When SnSi3 (R3m) is calculated with PBEsol on HSE06 bands + SOC, the electron mobility at 300 K (mean over directions) is 600.3 cm²/(V s), the electron mobility at 300 K (in the basal plane) is 640.3 cm²/(V s), the electron mobility at 300 K (along c) is 520.4 cm²/(V s), the electron mobility at 300 K (in the strained plane, on average) is 640.3 cm²/(V s) and the electron mobility at 300 K (normal to the strained plane) is 520.4 cm²/(V s).

We ran HISS on Sr4As2ClBr (P2/m) (+2% biaxial strain in the (100) plane, other dimensions held) and found that its calculated band gap is 2.23 eV.

We ran RS-DDH on Cd3S2Te (I-4m2, no. 119) and found that its calculated band gap is 1.32 eV.

We ran hybrid DFT (HSE06) on ThCr2Si2-type As2LaNi2 (under biaxial strain of +1.5% in the (001) plane, other dimensions fixed) (remark: without LO-TO splitting) and found that its top optical phonon is 221 cm⁻¹.

When Ca3S2Se (Immm, no. 71) is calculated with DFT (r2SCAN), the transverse speed of sound in a polycrystal is 3.666 km/s and the elastic Debye temperature is 417.3 K.

When As2BaBi (C2/m, no. 12) is calculated with hybrid DFT (HSE06), the calculated band gap is 0.52 eV.

We ran hybrid DFT (HSE06) on F3K2Rb (Immm, no. 71) and found that its calculated band gap is 6.97 eV.

When ordered EuS0.25Te0.75 (C2/m, no. 12) is calculated with DFT (PBEsol), the spin polarisation near the Fermi level is 94.91 % and the largest spin moment on one atom is 6.806 μB.